First-principles data

DFT-r2SCAN predicts that gallium tantalum nitride (GaTaN2) in P63/mmc has a net magnetization of 0.00 Bohr magnetons per atom.